First-principles data

aqueous [Hg(CH2N5)2(H2O)3] (square pyramidal, singlet, ligand bound by 2 ring N; ligand, in any protonation state: 5-aminotetrazolate) was studied in B3LYP-D4/C-PCM with 12 explicit outer waters, where its mean bond length from Hg to the ligand's ring N equals 2.075 Å, its mean bond length from Hg to water equals 2.720 Å, its number of hydrogen bonds donated to the outer waters equals 4 and its number of hydrogen bonds accepted from the outer waters equals 8.